Calculated properties

r²SCAN gives La3Pd4Si4 (space group No. 71) an electrons per atom (filled shells, La 5d) of 2.1, a band centre from the Fermi level (filled shells, La 5d) of -2.43 eV, an electrons per atom (filled shells, La 4f) of 0.2, a band centre from the Fermi level (filled shells, La 4f) of -1.88 eV, an electrons per atom (filled shells, Pd 4d) of 9.2 and a band centre from the Fermi level (filled shells, Pd 4d) of -3.67 eV.

r²SCAN+rVV10 predicts that Y2FeCo (space group No. 160) has an electrons per atom (filled shells, Y 4d) of 2.0, a band centre from the Fermi level (filled shells, Y 4d) of -1.67 eV, an electrons per atom (filled shells, Fe 3d) of 6.9, a band centre from the Fermi level (filled shells, Fe 3d) of -2.27 eV, an electrons per atom (filled shells, Co 3d) of 7.9 and a band centre from the Fermi level (filled shells, Co 3d) of -2.13 eV.

r²SCAN predicts that MgZr6Rh5 (space group No. 71) has an electrons per atom (filled shells, Zr 4d) of 3.0, a band centre from the Fermi level (filled shells, Zr 4d) of -2.55 eV, an electrons per atom (filled shells, Rh 4d) of 8.3 and a band centre from the Fermi level (filled shells, Rh 4d) of -3.09 eV.

r²SCAN predicts that Rh4IrPd (space group No. 123) has an electrons per atom (filled shells, Rh 4d) of 8.1, a band centre from the Fermi level (filled shells, Rh 4d) of -3.06 eV, an electrons per atom (filled shells, Ir 5d) of 7.8, a band centre from the Fermi level (filled shells, Ir 5d) of -3.75 eV, an electrons per atom (filled shells, Pd 4d) of 9.2 and a band centre from the Fermi level (filled shells, Pd 4d) of -3.17 eV.

r²SCAN gives Ni12Pt2Si7 (space group P-6) an electrons per atom (filled shells, Ni 3d) of 8.9, a band centre from the Fermi level (filled shells, Ni 3d) of -2.25 eV, an electrons per atom (filled shells, Pt 5d) of 9.0, a band centre from the Fermi level (filled shells, Pt 5d) of -4.10 eV, an electrons per atom (filled shells, Si 3p) of 3.0 and a band centre from the Fermi level (filled shells, Si 3p) of -5.04 eV.

r²SCAN predicts that LiAgS4O14 (space group No. 2) has an electrons per atom (filled shells, Ag 4d) of 9.2, a band centre from the valence band top (filled shells, Ag 4d) of -3.36 eV, an electrons per atom (filled shells, S 3p) of 1.3, a band centre from the valence band top (filled shells, S 3p) of -6.07 eV, an electrons per atom (filled shells, O 2p) of 4.8 and a band centre from the valence band top (filled shells, O 2p) of -2.72 eV.

r²SCAN+U predicts that Mg3Cr2O8 (space group No. 20) has an electrons per atom (filled shells, Cr 3d) of 3.9, a band centre from the valence band top (filled shells, Cr 3d) of -4.80 eV, an electrons per atom (filled shells, O 2p) of 5.0 and a band centre from the valence band top (filled shells, O 2p) of -4.01 eV.

r²SCAN gives Mg4GaSn4 (space group I4/mmm) an electrons per atom (filled shells, Ga 4s) of 1.5, a band centre from the Fermi level (filled shells, Ga 4s) of -5.88 eV, an electrons per atom (filled shells, Ga 4p) of 2.6, a band centre from the Fermi level (filled shells, Ga 4p) of -3.47 eV, an electrons per atom (filled shells, Sn 5s) of 1.7 and a band centre from the Fermi level (filled shells, Sn 5s) of -6.93 eV.

r²SCAN+rVV10 predicts that C7H15BF3N3O3S (space group No. 2) has an electrons per atom (filled shells, C 2p) of 2.7, a band centre from the valence band top (filled shells, C 2p) of -5.06 eV, an electrons per atom (filled shells, H 1s) of 0.7, a band centre from the valence band top (filled shells, H 1s) of -4.37 eV, an electrons per atom (filled shells, B 2p) of 2.5 and a band centre from the valence band top (filled shells, B 2p) of -0.91 eV.

r²SCAN gives MgVCu4Al2 (space group No. 123) an electrons per atom (filled shells, V 3d) of 4.0, a band centre from the Fermi level (filled shells, V 3d) of -1.96 eV, an electrons per atom (filled shells, Cu 3d) of 9.7, a band centre from the Fermi level (filled shells, Cu 3d) of -3.86 eV, an electrons per atom (filled shells, Al 3p) of 3.1 and a band centre from the Fermi level (filled shells, Al 3p) of -3.65 eV.

r²SCAN gives La2Cu4AgAl3 (space group No. 115) an electrons per atom (filled shells, Ag 4d) of 9.8, a band centre from the Fermi level (filled shells, Ag 4d) of -5.25 eV, an electrons per atom (filled shells, Al 3p) of 2.5 and a band centre from the Fermi level (filled shells, Al 3p) of -2.27 eV.

r²SCAN predicts that Rb3Cu5O4 (space group No. 14) has an electrons per atom (filled shells, Rb 4p) of 6.0, a band centre from the valence band top (filled shells, Rb 4p) of -11.17 eV, an electrons per atom (filled shells, Cu 3d) of 9.6, a band centre from the valence band top (filled shells, Cu 3d) of -1.90 eV, an electrons per atom (filled shells, O 2p) of 5.2 and a band centre from the valence band top (filled shells, O 2p) of -3.98 eV.